First-principles data

DFT-PBEsol run on hydroxylated α-Al2O3(0001) surface with 15.3 bridging OH groups per nm², band of the rock of CH3 bonded to Si (the highest in wavenumber of 3 such; one mode per cell) at the reacting site after the step O-H* + O-SiMe2(NMe2)* → (O)2SiMe2* + HNMe2 (earlier: SiMe2(NMe2)2 binds at O-H and loses NMe2 as HNMe2), 1.4 nm² surface cell (remark: not checked against measurements; the product may have lower forms) finished: out-of-plane IR intensity per cell = 0.6 km/mol